The recoil ejection of Ga from the surface of GaAs(100)-(2×2), ending in As-S pairs (surface-normal outward recoil, E_r = 9.38 eV, Ga with 3 Ga-As / 1 Ga-S bonds to the surface, 1.50 Å below the topmost atom, lateral cell 1.28 nm², 0 K, one trajectory) was studied in r2SCAN molecular dynamics, where its rise of the Ga (at 94.31 fs) equals 3.57 Å, its rise of the Ga (at 111.55 fs) equals 4.08 Å, its rise of the Ga (at 130.16 fs) equals 4.58 Å, its rise of the Ga (at 150.33 fs) equals 5.07 Å, its rise of the Ga (at 172.22 fs) equals 5.55 Å and its rise of the Ga (at 195.6 fs) equals 6.01 Å. An O atom (bonded to 1 In, 1 Ga and 1 Zn; 2.73 Å from the defect) at an O vacancy with one H 2.9 Å away (charge -1; as H on metal; the missing O was bonded to 2 In, 1 Ga and 1 Zn; the metals nearest to the vacant site are Ga at 1.6 Å, In at 1.9 Å, Zn at 2.3 Å, In at 2.3 Å and Zn at 3.0 Å) in amorphous indium gallium zinc oxide with an atomic ratio of In:Ga:Zn = 2:1:1 was studied in r2SCAN (remark: not checked against measurements; a learned potential made the glass; it may ionize in a larger cell; metals trap two of the electrons, and in HSE06 such forms are almost never as stable as charge +1; without the cell's charged background, about 0.2 eV higher per unit of positive charge; with the core hole its sign may differ), where its initial-state O 1s binding-energy shift (relative to its element's mean in the defect-free film) equals 0.20 eV and its initial-state O 1s binding-energy shift (relative to the same atom without the defect) equals -0.16 eV. Within rev-vdW-DF2, a 1T-SnS2-monolayer-supported Bi2 cluster (without surface reaction) (remark: the same calculation in r2SCAN+rVV10 missed its lab check) is found to have an energy of the heaped or upright form less the flat-lying form of 0.50 eV. Within r2SCAN ΔSCF, substitutional hafnium on the silicon site next to an oxygen vacancy in α-quartz O2Si (charge +2, atom: O with 3 Si at 1.77 to 1.84 Å, 1.8 Å from the defect) (remark: such values missed their lab check) is found to have a final-state (screening) part of the O 1s shift (relative to the perfect crystal) of -0.41 eV. Substitutional calcium on the gallium site next to substitutional nitrogen on the oxygen site in monoclinic Ga2O3 (charge +3, at a 6-fold site of Ga and a 3-fold site of O, C1 symmetry, atom: the defect's N, with 2 O as neighbours) was studied in r2SCAN, where its on-site force constant (stiffest axis, with all other atoms held) equals 38.2 eV/Å², its on-site force constant (middle axis, with all other atoms held) equals 29.2 eV/Å² and its on-site force constant (softest axis, with all other atoms held) equals 6.72 eV/Å². polar o-Hf0.5Zr0.5O2 with 6.25% of the cations replaced by Sr and 3.12% of the O sites left vacant as compensation ((111) layer under equibiaxial strain of 0%, one Hf15Zr15Sr2O62 special quasi-random cell, domain-wall-free switching with interchange of spacer and polar sublayers) was studied in r2SCAN+rVV10 (remark: not checked against measurements), where its switching barrier equals 59.5 meV per formula unit, its energy of the reversed state relative to the start, with the dopants left in place equals 55.3 meV per formula unit, its spontaneous polarization (half the charge switched along c) equals 43.4 μC/cm² and its spontaneous polarization (normal to the film) equals 25.2 μC/cm². Within r2SCAN ΔSCF on r2SCAN+rVV10 geometries, a surface O atom (bonded to 5 Mg, and to Si of the adsorbate; 0.1 Å above the adsorbate-free surface's top heavy atom) beside intact adsorbed SiH3(NMe2) on bare, unpassivated (100) MgO (adsorption density 0.71 nm⁻²) (remark: its lab check passed, but had no case like this) is found to have a core-level O 1s binding energy (from the vacuum level of the adsorbate-free surface, calibrated to one measured line) of 535.41 eV, a core-level O 1s binding-energy shift (relative to the substrate's own line) of 1.54 eV, an initial-state part of the O 1s shift (relative to the substrate's own line) of 1.50 eV and a final-state (screening) part of the O 1s shift (relative to the substrate's own line) of 0.04 eV. S on O's site in rutile SnO2 [P42/mnm] (net spin 1 μB at charge +1 and 0 μB at charge 0) was studied in DD-r2SCAN (remark: one charge is never the lowest (negative U); such values missed their lab check), where its relaxation energy (charge +1, from the geometry of charge 0) equals 0.89 eV, its Huang Rhys factor (charge +1, from the geometry of charge 0) equals 27, its effective phonon energy (charge +1, along the +1/0 configuration coordinate) equals 26 meV, its relaxation energy (charge 0, from the geometry of charge +1) equals 0.90 eV, its Huang Rhys factor (charge 0, from the geometry of charge +1) equals 29 and its effective phonon energy (charge 0, along the +1/0 configuration coordinate) equals 24 meV. cubic NNb [Fm-3m] ((100) biaxial tension, equal in-plane strains, zero out-of-plane normal stress) was studied in PBEsol (remark: in r2SCAN the structure is unstable, or nearly so, even before it's strained), where its mean in-plane true stress (at 0.8% biaxial strain) equals 6.22 GPa, its mean in-plane true stress (at 2% biaxial strain) equals 14.1 GPa, its mean in-plane true stress (at 4% biaxial strain) equals 24.5 GPa, its mean in-plane true stress (at 6% biaxial strain) equals 32.1 GPa, its mean in-plane true stress (at 8% biaxial strain) equals 36.9 GPa and its mean in-plane true stress (at 10% biaxial strain) equals 39.9 GPa. Substitutional aluminum on the lanthanum site next to substitutional germanium on the lanthanum site in A-type La2O3 (lowest-energy configuration for each charge state) was studied in r2SCAN (remark: not checked against measurements), where its lowest principal value of the elastic dipole (positive if it expands the crystal) (charge -1, Fermi level at the valence band top) equals -19.3 eV, its middle principal value of the elastic dipole (positive if it expands the crystal) (charge -1, Fermi level at the valence band top) equals -13.9 eV and its highest principal value of the elastic dipole (positive if it expands the crystal) (charge -1, Fermi level at the valence band top) equals -0.6 eV. Substitutional barium on the hafnium site next to an oxygen vacancy in monoclinic HfO2 [P21/c] (O site in a shell of 3 Hf, mean radius 2.08 Å, charge states +2 and +1 with net moments of 0 μB and 1 μB respectively) was studied in HISS (remark: one charge is never the lowest (negative U); such values missed their lab check), where its relaxation energy (charge +1, from the geometry of charge +2) equals 4.57 eV. Within PBEsol on r2SCAN geometries, substitutional molybdenum on the vanadium site in trigonal NV2 [P-31m] (remark: not checked against measurements) is found to have a solution energy (against bulk Mo and bulk V) of 1.10 eV. The reaction In(CH3CN)2* + 3 F* → In vacancy + InF3(CH3CN)2(g) at a top In atom (originally bonded to 6 F) on (01-12) surface of InF3 (in-plane supercell area: 1.17 nm2) was studied in r2SCAN+rVV10 (remark: not checked against measurements; a state may be metastable), where its desorption energy of the etch product equals 4.17 eV. Within rev-vdW-DF2, AlI4* dissociating to AlI3* + I* on Al/Cu-terminated θ-CuAl2(101) (remark: this method puts whole depositions too far uphill) is found to have a reaction energy (each species adsorbed separately) of -0.90 eV. Within HSE06, Pt on Al's site in Al4Sb3As [P-43m] (an ordered alloy) is found to have an emission width at 300 K (hole capture at charge -1) of 0.21 eV. Within optB86b-vdW on r2SCAN geometries, Ru on Ti's site in TiSi2 [Cmcm] (rich limits set by the pure elements or spontaneous vacancies, ignoring other compounds) (remark: not checked against measurements) is found to have a solution energy (Ti-rich, Ru from bulk Ru) of 2.00 eV and a solution energy (Si-rich, Ru from bulk Ru) of 0.31 eV. An O atom (of a hydroxyl; neighbours Ga at 1.83 Å (which has 4 O); H at 0.983 Å; 0.98 Å from the defect) at interstitial H (charge -1; as a hydroxyl; nearest metals Ga at 2.3 Å, Ga at 2.5 Å, Ga at 2.6 Å, Ga at 2.7 Å and Ga at 2.7 Å) in amorphous oxide of In and Ga in the atomic ratio 1:5 was studied in LAK ΔSCF on r2SCAN geometries (remark: a learned potential made the glass; metals trap two of the electrons, and in HSE06 such forms are almost never as stable as charge +1; includes a lasting rearrangement of the glass; without the cell's charged background, about 0.2 eV higher per unit of positive charge), where its core-level O 1s binding-energy shift (relative to its element's mean in the defect-free film) equals 0.40 eV. a Ge dangling bond back-bonded to three Ge atoms near the SiO2/Ge(001) interface (1.1 Å into the Ge from interface 2, total charge +1, reaction: Ge-H + H on an anion → bare Ge + H2) was studied in HSE06 (remark: one path at one site in one model; the reactants have a lower arrangement; not checked against measurements), where its energy of the initial state relative to the neutral dangling bond alone, H2 in the gas and a hole at the valence edge of Ge equals -0.18 eV. Within r2SCAN+rVV10, the band of the bend of CH bonded to two C and Co (mixed with the C-C stretch of CH bonded to two C and Co; the 3rd highest in wavenumber of 6 such; 2 modes per cell) at the reacting site after the step CoCp(CO)2 → Co(C5H5)(CO)* + CO* on clean Rh(111) surface (slab model with a cell area of 1.0 nm²) (remark: such values missed their lab check in r2SCAN+rVV10; the product may have lower forms) is found to have a harmonic wavenumber of the band's lowest mode of 1061 cm-1 and a harmonic wavenumber of the band's highest mode of 1069 cm-1. Within r2SCAN-D4//ωB97X-D3(BJ), the gas-phase dissociative ionization e⁻ + RhCp(vtms) → Rh(vtms)⁺ (rearranged) + Cp + 2 e⁻ (vtms: vinyltrimethylsilane) (remark: not checked against measurements) is found to have a thermochemical threshold energy at 0 K of 9.64 eV. Within rev-vdW-DF2, an adlayer of HCOO on Ir(100) (1.19 nm² cell) (remark: a forced packing, past saturation) is found to have a work function (10.9 per nm²) of 7.40 eV and a mean Bader charge per adsorbate (10.9 per nm²) of -0.42 e. heavily doped GaAs (F-43m) with 1.56% substitution of Ga by Hg ([Hg] = 3.4×10²⁰ cm⁻³) (without spin-orbit coupling, periodic arrangement of neutral dopant atoms, undoped bulk r2SCAN cell dimensions) was studied in TASK on r2SCAN geometries (remark: not checked against measurements), where its calculated band gap of the undoped host equals 1.543 eV. Within transition-state theory with Eckart tunneling on ωB97M-V//ωB97X-D3(BJ), the gas-phase protolysis Pt(MeCp)(CH3)3 + CH3C(O)OH → Pt(CH3C(O)O)(MeCp)(CH3)2 + CH4 (remark: this method missed its lab check on rates) is found to have a log10 of the reaction probability per collision (100 °C, high-pressure limit) of -23.0, a log10 of the reaction probability per collision (200 °C, high-pressure limit) of -19.6, a log10 of the reaction probability per collision (300 °C, high-pressure limit) of -17.3 and a log10 of the reaction probability per collision (400 °C, high-pressure limit) of -15.6. Within LAK on r2SCAN geometries, an O atom (bonded to 1 In and 3 Zn at 1.91 to 2.13 Å) in amorphous In-Zn oxide (In:Zn = 1:3) (defect-free, quenched sample 6) (remark: such values missed their lab check; a learned potential made the glass) is found to have a quadrupole coupling C_Q of ¹⁷O of 1.61 MHz.